Computed values

Compound; Space group; System; Functional; Remark; Result
CdAl₂C; P6₃/mmc, hexagonal; -; r2SCAN+D4; -; density of states within about 0.2 eV of the Fermi level 0.283 states/eV per atom
Mo8Pd; I4/mmm; -; DFT-r2SCAN; -; bulk modulus 253 GPa
TaCoPtAl; F4̄3m, cubic; -; r2SCAN-L; -; "density of states within about 0.2 eV of the Fermi level 0.740 states/eV per atom; mean Fermi velocity 2.764 10⁵ m/s; spin polarisation near the Fermi level -59.35 %; largest spin moment on one atom 1.392 μB"
W4IrPt3; Fmm2; -1.6% uniaxial strain along [010]; PET-OMat-S (machine-learned potential); -; volume 15.3 Å³ per atom
SrPtGa2Si; I4mm; -; DFT-r2SCAN; -; volume 19.8 Å³ per atom
LaMn2SiN; Cmcm; -; DFT-r2SCAN; -; "onset of strong absorption (10 per μm) 0.862 eV; reflectance at 589 nm 47.02 %; refractive index at 589 nm 3.390; extinction coefficient at 589 nm 2.514; refractive index at 193 nm 1.887; extinction coefficient at 193 nm 1.775"
C₁₄H₁₀N₄O₄; P1̄, triclinic; -; HSE06+D3; -; longest distance from H to its first shell of neighbours 1.083 Å
Al₅N₃PAs; R3m, rhombohedral; under an applied pressure of 15 GPa; PET-MAD-S 1.6 (machine-learned potential); -; volume 12.4 Å³ per atom
LiMnAu2; Fm-3m; spins up-up-down-down; DFT (LDA); doubtful; energy relative to the parallel start 19.42 meV per Mn atom
Hf₅Mn₄Co; P4/mmm, tetragonal; -; DFT-HSE06; doubtful: it relaxed to a cell whose proportions differ from the given one's by over 8%; "density of states within about 0.2 eV of the Fermi level 0.426 states/eV per atom; spin polarisation near the Fermi level 4.46 %; largest spin moment on one atom 4.287 μB"
FeCoPtAu5; Pmm2; -; DFT-PBEsol; -; volume 15.4 Å³ per atom
Sb₄S₃Se₂Te; P3m1, trigonal; uniaxially strained by +0.75% along [11̄00]; HSE06+D3; -; mean transverse strain -0.215 %